r²SCAN ΔSCF on r²SCAN+rVV10 geometries predicts that a surface Ge atom (bonded to 3 Ge, and to P of the adsorbate; 0.5 Å below the adsorbate-free surface's top heavy atom) beside reacted PCl3 (split into Cl2P (on Ge) and Cl (on Ge)) on bare Ge(100), with buckled dimers (p(2×2)) (coverage 0.78 per nm²) (remark: its lab check passed, but had no case like this; a 3p hole stands in for the 3d one; other products may be lower) has a core-level Ge 3d5/2 binding energy (from the vacuum level of the adsorbate-free surface, calibrated to one measured line) of 33.97 eV, a core-level Ge 3d5/2 binding-energy shift (relative to the substrate's own line) of 0.17 eV, an initial-state part of the Ge 3d5/2 shift (relative to the substrate's own line) of 0.12 eV and a final-state (screening) part of the Ge 3d5/2 shift (relative to the substrate's own line) of 0.05 eV. r²SCAN ΔSCF on r²SCAN+rVV10 geometries gives a surface Ge atom (bonded to 2 Si and Ge, and to S of the adsorbate; 0.5 Å below the adsorbate-free surface's top heavy atom) beside reacted SF6 (split into F3S (on Ge), F (on Ge) and 2 × F (on Si)) on bare Si0.5Ge0.5(100) in the p(2×2) buckled-dimer reconstruction (at a coverage of 0.82/nm²) (remark: its lab check passed, but had no case like this; one random arrangement of the alloy; a 3p hole stands in for the 3d one; other products may be lower) a core-level Ge 3d5/2 binding energy (from the vacuum level of the adsorbate-free surface, calibrated to one measured line) of 34.43 eV, a core-level Ge 3d5/2 binding-energy shift (relative to the substrate's own line) of 0.51 eV, an initial-state part of the Ge 3d5/2 shift (relative to the substrate's own line) of 0.36 eV and a final-state (screening) part of the Ge 3d5/2 shift (relative to the substrate's own line) of 0.15 eV.